Si(111), with one H on each top Si atom, then modified (added HF: 5.2 per nm²), recoil ejection of SiF3 from the surface, kick along the outward normal to the group SiF3 as a whole, which has 1 Si-Si bond to the surface and whose Si lies 1.13 Å below the highest atom, 1.15 nm² cell at 0 K, one trajectory after a recoil of 6.271 eV
functional: r²SCAN molecular dynamics
height gain of the SiF3 after 14.8 fs: 0.55 angstrom
height gain of the SiF3 after 28.3 fs: 1.03 angstrom
height gain of the SiF3 after 43.3 fs: 1.51 angstrom
height gain of the SiF3 after 61.3 fs: 2.02 angstrom
height gain of the SiF3 after 82.3 fs: 2.52 angstrom
height gain of the SiF3 after 109.3 fs: 3.01 angstrom